Formula, Symmetry, Theory, Result
Ag2YbSe2, No. 164, r2SCAN, average net Bader charge per Ag atom 0.28 e; average net Bader charge per Yb atom 1.51 e; average net Bader charge per Se atom -1.04 e
Ni2Y5Se2, No. 64, r2SCAN, average interband contribution to Im(ε) in the 800–2500 nm range 25
In3LiK2I6, No. 12, r2SCAN+rVV10, average Bader volume of K 22.3 Å^3; average Bader volume of Li 4.6 Å^3; average Bader volume of In 33.4 Å^3; average Bader volume of I 53.7 Å^3
TaZr3Hf3N8, No. 166, r2SCAN, "plasma frequency 4.84 eV; vF,rms 6.49 ×10⁵ m/s; resistivity–mean free path product (ρλ) 14.8 ×10⁻¹⁶ Ω m²"